Calculated properties

Compound, Case, Method, Remark, Theoretical change in the band gap on doping (between the host-like band edges) [eV]
2H-phase MoTe₂ (P63/mmc) with 3.12% Re-for-Mo substitution (dopant concentration 4.1×10²⁰ cm⁻³), "no SOC, bulk layered, periodic neutral dopants at the undoped r2SCAN+rVV10 lattice constants, mm2 site", TASK on r²SCAN+rVV10 geometries, "not checked against measurements; another form is close in energy, and other methods may prefer it; other states lie between the host-like edges", -0.014
2H-phase WSe₂ (P63/mmc) with 1% Cl-for-Se substitution (dopant concentration 3.2×10²⁰ cm⁻³), "bulk layered host at its undoped r2SCAN+rVV10 lattice constants, regularly spaced neutral dopants, without spin-orbit effects", LAK on r²SCAN+rVV10 geometries, the same calculation in HSE06 missed its lab check, -0.027
4H polytype of SiC (P6₃mc) in which aluminum occupies 0.781% of the carbon sites (3.8×10²⁰ dopants per cm³), "charge-neutral periodic doping, quasicubic site bonded to 4 silicon atoms, cell fixed to the undoped r2SCAN lattice, dopant site symmetry 3m, no spin-orbit interaction", TASK on r²SCAN geometries, "not checked against measurements; another form is close in energy, and other methods may prefer it", 0.060
ZnO (space group P63mc) with 1.39% V occupancy of the Zn sites (5.9×10²⁰ V atoms per cm³), "periodic neutral impurities, r2SCAN lattice of the undoped host, spin-orbit coupling neglected", LAK on r²SCAN geometries, the same calculation in HSE06 missed its lab check, 0.030
InGaZnO4 (R3m) with Si on 4% of the Zn sites (4.9×10²⁰ cm⁻³), "crystal with Ga and Zn in separate layers, periodic array of neutral dopants, at the undoped r2SCAN lattice, site symmetry m, no spin-orbit coupling", LAK on r²SCAN geometries, the same calculation in HSE06 missed its lab check, -0.026
rhombohedral InGaZnO₄ (R3m) with Y substituting for 11.1% of the Zn (1.4×10²¹ dopants per cm³), "Ga and Zn ordered into separate layers, periodic impurities in the neutral charge state, lattice vectors from r2SCAN before doping, SOC off", r2SCAN meta-GGA, the same calculation in HSE06 missed its lab check, 0.185
InSb (F-43m) with Te on 3.12% of the Sb sites (4.5×10²⁰ cm⁻³), "periodic array of neutral dopants, at the undoped r2SCAN+rVV10 lattice, no spin-orbit coupling", LAK on r²SCAN geometries, the same calculation in HSE06 missed its lab check, -0.009
2H-MoTe2 (P63/mmc) with Os on 4.17% of the Mo sites (5.4×10²⁰ cm⁻³), "bulk layered crystal, periodic array of neutral dopants, at the undoped r2SCAN+rVV10 lattice, site symmetry mm2, no spin-orbit coupling", TASK on r²SCAN+rVV10 geometries, not checked against measurements; other states lie between the host-like edges, 0.036